Simulation summary

Task: estimate the ωB97X-D3(BJ) result for gaseous InCl(OMe)⁻ (singlet, anion of: chloro(methoxo)indium).
Answer: internuclear separation R(In–Cl) 2.579 Å, internuclear separation R(In–O) 2.092 Å and ∠Cl–In–O 97 °

Q: What does r²SCAN+rVV10 give for the reaction O-H* + AlMe2(OiPr) → O-AlMe2* + iPrOH (AlMe2(OiPr) = isopropoxodimethylaluminium) at a full inhibitor layer of acetic acid (bound by AcOH + OH* → C2H3O2* + H2O; 5.4 per nm²), less one molecule per cell, on amorphous Al2O3 with 7.2×10¹⁴ OH/cm² (surface cell area 1.11 nm²) (remark: one patch of a glass that a learned potential made; the reference layer relaxed to a lower form; the slab has a lower form)?
A: The shorter active H-O distance in the transition state is 1.19 Å, the longer active H-O distance in the transition state is 1.26 Å, the shorter active Al-O distance in the transition state is 1.81 Å and the longer active Al-O distance in the transition state is 2.04 Å.

Q: What does DFT-r2SCAN give for a freestanding (010) thin film (t = 0.54 nm) of TiSi (titanium monosilicide) in Pnma (thickness of 3 atomic planes)?
A: The g(E_F), electronic density of states per atom at the Fermi level is 0.340 states/(eV atom).

Task: estimate the HSE06 on r²SCAN geometries result for an O atom (bonded to 1 In, 1 Ga and 2 Zn at 1.85 to 2.14 Å) in amorphous InGaZnO4 of low density (5.53 g/cm³) (defect-free, quenched sample 3) (remark: such values missed their lab check; a learned potential made the glass).
Answer: C_Q(¹⁷O) -2.18 MHz

Q: What does optB86b-vdW give for a bilayer of GaSe-type In2SSe (Se-In-In-S from the bottom) on InSe in AbbA CbbC stacking (bottom-up stacking notation, uppercase anions, strained into a commensurate 1×1 cell) (remark: not checked against measurements)?
A: The potential step (top vacuum minus bottom vacuum) is -231.4 mV, the interlayer shear frequency ω_S in the rigid-layer model is 14.0 cm-1 and the interlayer breathing mode of rigid layers is 22.8 cm-1.

Task: estimate the HSE06 on r²SCAN geometries result for an O atom (bonded to 2 In and 2 Zn; 3.61 Å from the defect) at interstitial H (charge +1; as a hydroxyl; nearest metals Zn at 2.2 Å, Zn at 2.3 Å, In at 2.4 Å, Zn at 2.8 Å and In at 2.9 Å) in amorphous oxide of In and Zn in the atomic ratio 1:1 (remark: such values missed their lab check; a learned potential made the glass; the sign means little, as η is near 1).
Answer: C_Q(¹⁷O) 1.59 MHz

Task: estimate the ωB97X-D3(BJ) result for gaseous HfCl4(PMe3)⁺ (doublet, cation of: tetrachloro(trimethylphosphine)hafnium).
Answer: max. Hirshfeld spin on any one Cl atom 0.05 and Hirshfeld-integrated spin density ρ_s on the PMe3 group 0.82

Task: estimate the HSE06-D3(BJ)//r²SCAN+rVV10 result for the etch step Cl2(g) → Cl (on a further Si) + Cl (on its neighbour Si), with the surface's Si-Si and Si-Si and Si-H parted (the first reaction of Cl2 near the Si-Si back bond of (*Si)3SiH) on Si(111), with one H on each top Si atom (1.15 nm² cell) (remark: not checked against measurements).
Answer: E_ads of the reactant prior to reaction (more negative = stronger binding) -0.24 eV and energy of reaction, separated reactants to product -1.01 eV